## alpha-Al2O3 [R-3c], C on Al's site next to Y on Al's site, charge 0, spin 1/2, about C1 symmetry, nucleus: O with 4 Al at 1.84 to 1.97 Å, 2.54 Å from the atom with the most spin
DD-PBE0 on HSE06 geometries results
¹⁷O isotropic hyperfine coupling constant: -6.45 MHz
¹⁷O anisotropic HFCC A_aniso (A∥ = A_iso + 2A_aniso): -2.84 MHz
e²qQ/h for ¹⁷O: 2.83 MHz
∫(ρ↑ − ρ↓) dV over the atom's Voronoi cell: 0.017 electrons

## m-hafnia, S replacing O adjacent to Sr replacing Hf, charge -1, spin 1/2, on the O site with 3 Hf at a mean 2.08 Å, about C1 symmetry, nucleus: O with 4 Hf at 2.14 to 2.29 Å, 2.91 Å from the atom with the most spin
HSE06 results
remark: this charge is never the stable one
¹⁷O isotropic hyperfine coupling constant: -6.28 MHz
¹⁷O anisotropic HFCC A_aniso (A∥ = A_iso + 2A_aniso): -2.14 MHz
e²qQ/h for ¹⁷O: -1.02 MHz
η: 0.39
∫(ρ↑ − ρ↓) dV over the atom's Voronoi cell: 0.013 electrons
local s-channel spin population (PAW-sphere projection): 0.001 electrons

## monoclinic ZrO2 [P21/c], In on Zr's site, charge +1, spin 1, about C1 symmetry, nucleus: O with 2 Zr at 2.17 to 2.32 Å and 1 In at 2.21 Å, with the most spin
DD-PBE0 on HSE06 geometries results
remark: a lower, rearranged state exists
¹⁷O isotropic hyperfine coupling constant: -21.3 MHz
¹⁷O anisotropic HFCC A_aniso (A∥ = A_iso + 2A_aniso): -60.6 MHz
e²qQ/h for ¹⁷O: -13.8 MHz
∫(ρ↑ − ρ↓) dV over the atom's Voronoi cell: 0.838 electrons

## β-gallium(III) oxide, Li replacing Ga, charge +1, spin 3/2, on the Ga site with 4 O at a mean 1.84 Å, about Cs symmetry, nucleus: O with 3 Ga at 1.85 to 2.01 Å, 4.91 Å from the atom with the most spin, mean of 2 alike
DD-PBE0 on HSE06 geometries results
remark: the ground state is unsure
¹⁷O isotropic hyperfine coupling constant: -12.3 MHz
¹⁷O anisotropic HFCC A_aniso (A∥ = A_iso + 2A_aniso): -8.12 MHz
e²qQ/h for ¹⁷O: 3.24 MHz
∫(ρ↑ − ρ↓) dV over the atom's Voronoi cell: 0.137 electrons

## α-quartz GeO2 [P3121], Y on Ge's site next to a vacancy of O, charge 0, spin 1/2, about C1 symmetry, nucleus: O with 2 Ge at 1.72 to 1.76 Å, 5.28 Å from the atom with the most spin
r2SCAN on HSE06 geometries results
remark: this charge is never the stable one; in a test radical the isotropic part was over 25% off the all-electron value
¹⁷O isotropic hyperfine coupling constant: -3.44 MHz
¹⁷O anisotropic HFCC A_aniso (A∥ = A_iso + 2A_aniso): -1.15 MHz

## HfSiO4 [I41/amd], Sn on Hf's site, charge -1, spin 1/2, about D2d symmetry, nucleus: O with 1 Si at 1.61 Å, 1 Hf at 2.17 Å and 1 Sn at 2.20 Å, 2.2 Å from the atom with the most spin, mean of 4 alike
DD-PBE0 on HSE06 geometries results
remark: this charge is never the stable one
¹⁷O isotropic hyperfine coupling constant: -106 MHz
¹⁷O anisotropic HFCC A_aniso (A∥ = A_iso + 2A_aniso): -9.94 MHz
e²qQ/h for ¹⁷O: 3.22 MHz
∫(ρ↑ − ρ↓) dV over the atom's Voronoi cell: 0.071 electrons

## Si2N2O [Cmc21], Al on Si's site next to N on O's site, charge 0, spin 1, about C1 symmetry, nucleus: O with 2 Si at 1.62 to 1.63 Å, 5.16 Å from the atom with the most spin
PBEsol on HSE06 geometries results
¹⁷O isotropic hyperfine coupling constant: -1.88 MHz
¹⁷O anisotropic HFCC A_aniso (A∥ = A_iso + 2A_aniso): -0.40 MHz
e²qQ/h for ¹⁷O: -4.97 MHz
∫(ρ↑ − ρ↓) dV over the atom's Voronoi cell: 0.005 electrons

## ordered Hf0.5Zr0.5O2 [Pc], Au replacing Hf, polar orthorhombic phase, Hf and Zr in alternate (001) planes, charge 0, spin 1/2, about C1 symmetry, nucleus: O with 2 Hf at 2.04 to 2.12 Å and 1 Zr at 2.16 Å, 2.52 Å from the atom with the most spin
r2SCAN on HSE06 geometries results
remark: in a test radical the isotropic part was over 25% off the all-electron value
¹⁷O isotropic hyperfine coupling constant: -13.4 MHz
¹⁷O anisotropic HFCC A_aniso (A∥ = A_iso + 2A_aniso): -10.1 MHz